DFT results

- amorphous HfO2 with 6.7×10¹⁴ OH/cm², reaction [C7H7N]H* + Hf(NMe2)4 → [C7H7N]Hf(NMe2)3* + HNMe2 (Hf(NMe2)4 = tetrakis(dimethylamido)hafnium) at a full inhibitor layer of p-toluidine (bound by toluidine + OH* → C7H8N* + H2O; 4.2 per nm²), less one molecule per cell,, 1.19 nm² surface unit cell, gas-phase pressure of 10 Pa: transition-state theory on r²SCAN+rVV10 (remark: not checked against measurements; an unconfirmed saddle; one patch of a glass that a learned potential made; other bonds change too; with estimated vibrations) Arrhenius activation energy of the reaction from the adsorbed state at 250 °C 1.98 eV, lg(A/s⁻¹) for the forward reaction of the adsorbed reactant, T = 250 °C 9.1, log10[k(250 °C)/s⁻¹] for the adsorbed precursor state reacting -10.1, common logarithm of the rate coefficient for the reverse process (per second) at 250 °C 8.9, lg of the reactive collision probability at the surface at 250 °C -21.1